{"compound": "wurtzite-derived Zn₂PN₃", "method": "PBEsol", "formation energy per atom [eV atom⁻¹]": -0.49}
{"compound": "Ti3InN", "space_group": "Pm-3m", "method": "LDA", "remark": "doubtful: it includes the strain energy of another functional's geometry", "formation energy per atom [eV atom⁻¹]": -1.11}
{"compound": "BaZnOS (barium zinc oxysulfide)", "space_group": "#186", "method": "r2SCAN+D4", "formation energy per atom [eV atom⁻¹]": -2.03}
{"compound": "Ni-Cu-Al compound Ni₅CuAl₄", "space_group": "#123", "method": "SCAN", "remark": "doubtful: it includes the strain energy of another functional's geometry", "formation energy per atom [eV atom⁻¹]": -0.64}
{"compound": "Zn2Cd2Se3Te", "space_group": "Pm", "method": "SG4", "formation energy per atom [eV atom⁻¹]": -0.46}
{"compound": "HfPtS₃Se", "space_group": "#8", "method": "RPA@r2SCAN", "formation energy per atom [eV atom⁻¹]": -1.14}
{"compound": "SrNiGeN", "space_group": "#129", "method": "r2SCAN+rVV10", "formation energy per atom [eV atom⁻¹]": -0.70}
{"compound": "LiC2S2", "space_group": "C2/m", "method": "MS0", "formation energy per atom [eV atom⁻¹]": -0.16}
{"compound": "Ta-Co-Ir compound Ta₂CoIr₃", "space_group": "#166", "method": "LDA", "remark": "doubtful: it includes the strain energy of another functional's geometry", "formation energy per atom [eV atom⁻¹]": -0.30}
{"compound": "Ba2BeAs2", "space_group": "Cmc21", "method": "vdW-DF3-opt1", "formation energy per atom [eV atom⁻¹]": -0.89}
{"compound": "Li₂PbGeS₃Se", "space_group": "#8", "method": "rVV10", "remark": "doubtful: it includes the strain energy of another functional's geometry", "formation energy per atom [eV atom⁻¹]": -0.89}
{"compound": "Mg2YPd2", "space_group": "I4/mmm", "method": "HSE06", "formation energy per atom [eV atom⁻¹]": -0.74}
{"compound": "Sc-Ag-Ga compound ScAgGa", "space_group": "#187", "method": "PBEsol", "formation energy per atom [eV atom⁻¹]": -0.49}
{"compound": "ZrPt2Se3Te3", "space_group": "P3m1", "method": "BEEF-vdW", "formation energy per atom [eV atom⁻¹]": -0.50}
{"compound": "La-Zr-Bi-Pb compound La₂Zr₂BiPb", "space_group": "#74", "method": "r2SCAN+SOC", "remark": "doubtful: it includes the strain energy of another functional's geometry", "formation energy per atom [eV atom⁻¹]": -0.63}
{"compound": "tin tantalum niobium oxide SnTaNbO₆", "space_group": "#8", "method": "r2SCAN", "formation energy per atom [eV atom⁻¹]": -2.58}
{"compound": "LuMoN3", "space_group": "Ama2", "method": "PET-MAD-S 1.6 (machine-learned potential)", "formation energy per atom [eV atom⁻¹]": -1.10}
{"compound": "CdAlPSe", "space_group": "R3m", "method": "LDA", "formation energy per atom [eV atom⁻¹]": -0.54}
{"compound": "Nb-Al compound NbAl", "space_group": "#8", "method": "r2SCAN", "formation energy per atom [eV atom⁻¹]": -0.30}
{"compound": "potassium tin sulfide KSnS₃", "space_group": "#2", "method": "rev-vdW-DF2", "remark": "doubtful: it includes the strain energy of another functional's geometry", "formation energy per atom [eV atom⁻¹]": -0.79}
{"compound": "Rh3As2", "space_group": "P-3m1", "method": "SevenNet-0 (machine-learned potential)", "formation energy per atom [eV atom⁻¹]": -0.38}
{"compound": "strontium calcium bismuth oxide SrCa₄Bi₂O₂", "space_group": "#25", "method": "HSE06", "formation energy per atom [eV atom⁻¹]": -1.84}
{"compound": "Hf2CO", "space_group": "P4/nmm", "method": "LAK", "remark": "doubtful: it relaxed to a cell whose proportions differ from the given one's by over 8%", "formation energy per atom [eV atom⁻¹]": -1.76}
{"compound": "Mg-Y-Pd-Cu compound MgYPdCu", "space_group": "#216", "method": "r2SCAN", "formation energy per atom [eV atom⁻¹]": -0.49}
{"compound": "InGa₂B₂Sb₅", "space_group": "#160", "method": "BEEF-vdW", "formation energy per atom [eV atom⁻¹]": 0.28}
{"compound": "As₄O₂Se₃S", "space_group": "#1", "method": "r2SCAN+D3(BJ)", "formation energy per atom [eV atom⁻¹]": -0.47}
{"compound": "In3Al2NP4", "space_group": "R3m", "method": "rSCAN", "remark": "doubtful: it includes the strain energy of another functional's geometry", "formation energy per atom [eV atom⁻¹]": -0.44}
{"compound": "ordered ZnSe₀.₂₅Te₀.₇₅", "space_group": "#160", "method": "r2SCAN", "formation energy per atom [eV atom⁻¹]": -0.61}
{"compound": "yttrium bismuth antimonide Y₄Bi₃Sb", "space_group": "#65", "method": "r2SCAN+SOC", "formation energy per atom [eV atom⁻¹]": -1.20}
{"compound": "Nb2HgCl6", "space_group": "C2/m", "method": "vdW-DF-cx", "remark": "doubtful: it includes the strain energy of another functional's geometry", "formation energy per atom [eV atom⁻¹]": -1.23}
{"compound": "SrPbS2", "space_group": "R-3m", "method": "PET-OMat-S (machine-learned potential)", "formation energy per atom [eV atom⁻¹]": -1.34}
{"compound": "ordered Na₀.₅K₀.₅Br", "space_group": "#225", "method": "PBEsol", "formation energy per atom [eV atom⁻¹]": -1.66}